Q: What does HSE06 give for KAgCeF6 (space group P-3)?
A: The computed lowest direct bandgap is 2.32 eV, the computed band-gap energy (incl. SOC) is 2.06 eV and the computed direct band gap with SOC is 2.06 eV.